First-principles data

r2SCAN+rVV10 predicts that the reaction Ge2H6(g) → Ge2H5* + H* (dissociative adsorption) at the two atoms of one dimer (bare Si and bare Si) on bare silicon (001) wafer surface, 2×1 reconstructed (surface cell area 2.36 nm²) has a TS distance between the Ge and Si atoms that become bonded of 3.08 angstrom, a TS distance between the H and Si atoms that become bonded of 1.61 angstrom, a TS bond length of the Ge–H bond that is cleaved of 1.80 angstrom and a lower bound on the imaginary vibrational wavenumber of the transition state of 167 cm⁻¹.